Computed values

## 4H-SiC, magnesium-for-silicon substitution adjacent to a boron-for-carbon substitution, 4H polytype, charge 0, spin 1/2, on the hexagonal site of Si and the quasi-cubic site of C, about C1 symmetry, nucleus: C with 3 Si at 1.83 to 1.85 Å and 1 Mg at 2.07 Å, 3.43 Å from the atom with the most spin
HSE results
remark: this charge is never the stable one
A_iso(¹³C): 12.6 MHz
b(¹³C) (where A∥ = a + 2b): 10.9 MHz
N↑ − N↓ in the atom's Voronoi cell: 0.107 electrons
s-orbital spin population in the atom's PAW sphere: 0.004 electrons
Np↑ − Np↓ in the atom's PAW sphere: 0.061 electrons

## cubic C [Fd-3m], substitutional yttrium, charge +2, spin 3/2, about C3v symmetry, nucleus: C with 4 C at 1.52 to 1.54 Å, 3.57 Å from the atom with the most spin, mean of 6 alike
r²SCAN on HSE06 geometries results
remark: the ground state is unsure; in a test radical the isotropic part was over 25% off the all-electron value
A_iso(¹³C): 5.25 MHz
b(¹³C) (where A∥ = a + 2b): 0.89 MHz